First-principles data

the transition state of the gas-phase silylation HfI4 + Si2H6 → Hf(SiH3)I3 + SiH3I, singlet path by ωB97X-D3(BJ) => Hf-I distance (breaking bond) 2.89 angstrom, MBO(Hf–I) for the breaking bond 0.56, silicon–silicon separation in the breaking bond 2.66 angstrom, Mayer bond order (MBO) of the Si–Si bond being broken 0.45, interatomic distance R(Hf-Si) of the incipient bond 2.72 angstrom, Mayer bond order (MBO) of the Hf–Si bond being formed 0.61
the gas-phase ligand exchange HfI4 + Al(CH3)3 → Hf(CH3)I3 + Al(CH3)2I by ωB97X-D3(BJ) => length of the first reactant's hafnium–iodine bond undergoing reaction 2.64 angstrom, first-reactant Mayer bond order for the Hf–I bond that undergoes reaction 1.26, Hirshfeld charge of Hf in the first reactant 0.39 e, reacting Al-C bond distance in reactant 2 1.96 angstrom, MBO(Al–C) for the reacting bond in the second reactant 1.05, Hirshfeld charge on Al in the second reactant 0.59 e
the transition state of the gas-phase reaction HfI4 + C6H5OH → Hf(OC6H5)I3 + HI, singlet path; second reactant: a molecular model of a phenolic hydroxyl; surface modeled: an oxidised carbon mask, or a resist by ωB97X-D3(BJ) => Hf-I distance (breaking bond) 3.06 angstrom, MBO(Hf–I) for the breaking bond 0.43, H-O distance (breaking bond) 1.44 angstrom, MBO(H–O) for the breaking bond 0.18, interatomic distance R(Hf-O) of the incipient bond 2.01 angstrom, Mayer bond order (MBO) of the Hf–O bond being formed 0.80